Computed values

We ran HSE06 on Y6FeBi2 [P-62m] and found that its mean atomic volume is 28.8 Å³/atom.